formula & case & method & remark & forward energy barrier [eV] \\
\hline
O₂Si≡Si• centre near the SiO$_{2}$/Si(110) interface & 1.4 Å into the amorphous SiO2 from interface 1, total charge 0, reaction: Si-H + NH3 → Si-NH2 + H2 & RPBE & one path at one site in one model; an end point may not be fully relaxed; more than one step, with one saddle converged; the path dips below its start; not checked against measurements & 0.79 \\